DFT results

* CsRbInBr5 in Pmmm, No. 47: B3LYP (remark: doubtful: the cell and its end members may not have kept one structure) formation energy referenced to the P4/mmm phases of Cs2InBr5 and Rb2InBr5 0.126 meV per atom